First-principles data

Heusler GaPd₂Sc was studied in OFR2, where its density of states within about 0.4 eV of the Fermi energy equals 0.504 states/eV per atom.
Within HISS, a Se atom occupying a Sb lattice site (Se_Sb) in orthorhombic CuMgSb in No. 36 (1 in 8) is found to have a density of states within about 0.4 eV of the Fermi energy of 0.128 states/eV per atom.
Within PBEsol+DMFT, a neutral Ba vacancy (12-fold site) in Ba2V2O5 in P4/mmm (36-atom cell) is found to have a largest paramagnetic-state d-shell local moment at long times of 1.172 μB and a largest instantaneous d-shell magnetic moment of 1.875 μB.
Within HSE06 hybrid DFT, the (101) surface of tetragonal SnGaPt₄ in No. 123 (10.2 Å film) is found to have a calculated band gap of 0.00 eV.
A neutral Ag antisite on the Au site (Ag_Au) (next to 3 Ag, 7 Au and 2 Pt) in orthorhombic AgAu₄Pt in No. 36 (36-atom cell) was studied in DFT (PBEsol), where its density of states within about 0.4 eV of the Fermi energy equals 0.358 states/eV per atom.
Cd4ZnS4Se in Imm2 was studied in PET-OMAD-S (machine-learned potential), where its formation enthalpy equals -0.64 eV/atom.
Within r²SCAN-L, SrTl in Pm-3m is found to have a density of states within about 0.2 eV of the Fermi energy of 0.568 states/eV per atom and a ⟨v_F⟩ of 8.050 10⁵ m/s.
The (112̄0) surface of rhombohedral LuLiTe₂ in No. 166 (18.9 Å film) was studied in PET-OMAD-S (machine-learned potential), where its surface energy γ equals 0.49 J/m².
The (110) surface of tetragonal Zn₂CuTa in No. 123 (5.9 Å film) was studied in DFT (PBEsol), where its surface energy γ equals 2.03 J/m².
monoclinic ordered AuRhGeSe₂.₅S₁.₅ in No. 8 was studied in HSE06 hybrid DFT, where its calculated band gap equals 0.90 eV.
A Ca atom occupying a La lattice site (Ca_La) in orthorhombic GaIr₄La₂Si₃ in No. 21 (1 in 6) was studied in HISS, where its density of states within about 0.4 eV of the Fermi energy equals 0.395 states/eV per atom.
Within rVV10, Cl substituting for S (site 2 of 5) in ZrSn2S5Se in Cm (1 in 15) is found to have a calculated energy separation between the highest filled and lowest empty states of 0.000 eV.
Within HSE12s, tetragonal FeHf₄Si in No. 124 is found to have a calculated band gap of 0.00 eV.
Within vdW-DF-cx, the (100) surface of MoSi2-type AlAu₂ (6.7 Å film) is found to have a calculated band gap of 0.00 eV. As measured, bulk AlAu2 (phase not stated) has a band gap of 0 eV (metallic, no gap).
Within HSE06 hybrid DFT, S substituting for O (next to 1 Nb and 2 V) in VNbO4 in I-4m2 (1 in 20) is found to have a net μ_spin per cell of 10 μB and a highest spin moment of any atom of 1.630 μB.
A neutral Zn vacancy in CdZnGeO4 in Cmcm (28-atom cell) was studied in r²SCAN+D3(BJ), where its net μ_spin per cell equals 2 μB and its highest spin moment of any atom equals 0.347 μB.